Calculated properties

crystal; system; theory; mean adsorption energy per adsorbate at 6.0 per nm² (negative values mean binding) [eV]; mean adsorption energy per adsorbate at 6.9 per nm² (negative values mean binding) [eV]
C2H4(ads) on Rh(100); slab cell with a surface area of 1.16 nm²; optB88-vdW//rev-vdW-DF2; -1.10; -0.88